Calculated properties

We ran HSE06-D3(BJ)//r²SCAN+rVV10 on the etch step (*O)3Si(OH) + H2O(g) + NH3(g) → (*O)2Si(OH)2 + *OH + NH3(g) (H2O breaking the Si-O back bond, with NH3 as the proton's relay) on α-cristobalite SiO2(101) surface with 4.9 single silanols/nm² (1.63 nm² slab model) (remark: not checked against measurements; a better way to the gas may need less) and found that its desorption energy of the gas-phase product is 0.67 eV.
When the etch step (*Si)(*SiH)2SiH + HCl(g) → (*Si)(*SiH)2SiCl + H2(g) (HCl replacing H) on H-terminated Si(110) (one H per surface Si atom) (1.25 nm² slab model) is calculated with HSE06-D3(BJ)//r²SCAN+rVV10 with a CCSD(T) cluster correction (remark: not checked against measurements; includes a rearrangement after desorption), the desorption energy of the gas-phase product is -0.72 eV.